DFT results

1. Bi2Te2Se, sheet, +1.6% biaxial strain in its plane: PBEsol electron affinity 4.84 eV
2. InSb3Te6, 2D slab: SCAN (remark: doubtful) electron affinity 4.81 eV
3. GaSbBr6, 2D slab, +3% equibiaxial in-plane strain: PBE electron affinity 4.57 eV
4. ordered HfS0.5Se1.5, 2D slab: LDA electron affinity 5.24 eV
5. ordered In0.5Ga0.5S, 2D slab: HSE06@PBE (remark: doubtful) electron affinity 4.27 eV
6. Mo3S5Te, sheet, +2% biaxial strain in its plane: PBEsol (remark: doubtful) electron affinity 3.91 eV
7. GeSb2Se4, 2D slab: vdW-DF-cx (remark: doubtful) electron affinity 4.81 eV
8. MoS2, sheet, +1% biaxial strain in its plane: PBE electron affinity 4.41 eV
9. MoSe2, sheet: LAK electron affinity 4.08 eV
10. Sc2SeTe2, 2D slab: HSE06 (remark: doubtful) electron affinity 4.41 eV
11. ScSbSe2Te, 2D slab: r2SCAN (remark: doubtful) electron affinity 4.89 eV
12. InSe, 2D slab, +3% equibiaxial in-plane strain: PBE+D3(BJ) electron affinity 4.68 eV
13. ordered W0.5Mo0.5S2, 2D slab, +1.5% in-plane uniaxial strain perpendicular to the shortest lattice vector: LDA electron affinity 4.51 eV
14. ordered Sb2Se1.5Te1.5, 2D slab, +1.5% uniaxial strain along the shortest lattice vector: HSE06@PBE electron affinity 4.57 eV
15. ordered Hf0.5Zr0.5S2, 2D slab, -1% equibiaxial in-plane strain: PBEsol electron affinity 5.35 eV
16. HfSSe, sheet, -1% biaxial strain in its plane: r²SCAN+rVV10 electron affinity 5.05 eV
17. ZnSnSSe, 2D slab, uniaxial strain of +2% in the sheet plane, transverse to the shortest primitive vector, no Poisson relaxation: HSE06 (remark: doubtful) electron affinity 4.49 eV
18. In2PBr, 2D slab: PBEsol electron affinity 5.32 eV
19. Sb2SeTe2, 2D slab, +0.75% equibiaxial in-plane strain: PBEsol (remark: doubtful) electron affinity 4.79 eV
20. GaTlSSe, 2D slab: PBEsol (remark: doubtful) electron affinity 4.19 eV
21. MoSTe, 2D slab: HSE06@PBE (remark: doubtful) electron affinity 2.97 eV
22. GeBi2SeTe3, sheet: r2SCAN (remark: doubtful) electron affinity 4.37 eV
23. ordered WS1.5Se0.5, 2D slab, uniaxial Δa/a_0 = +1.5% at fixed transverse dimensions, with a the shortest lattice vector: PBEsol (remark: doubtful) electron affinity 3.63 eV
24. BaGeO2, 2D slab, in the PbGeO2 lattice: HSE06 electron affinity 0.95 eV
25. MoSSe, 2D slab, +3% equibiaxial in-plane strain: LAK (remark: doubtful) electron affinity 4.42 eV
26. Tl2O, 2D slab, +1.5% equibiaxial in-plane strain: PBE electron affinity 3.57 eV
27. Sn2SO, sheet, +2% biaxial strain in its plane: PBE+D3(BJ) (remark: doubtful) electron affinity 3.40 eV
28. Sn2ZnO3, sheet, +4% biaxial strain in its plane: PBEsol electron affinity 2.94 eV
29. InTe, 2D slab: HSE06@PBE electron affinity 3.49 eV
30. GeSb2Se2Te2, 2D slab, +1.5% uniaxial strain along the shortest lattice vector: HSE06 (remark: doubtful: the step to a band edge, which was taken from another method's bands, may not hold here) electron affinity 5.03 eV
31. BiSbTe3, 2D slab: PBE electron affinity 4.22 eV
32. W2Mo2S5Se3, sheet, +3.6% uniaxial strain in its plane, at right angles to a shortest lattice vector, other dimensions held: MS2 (remark: doubtful) electron affinity 4.12 eV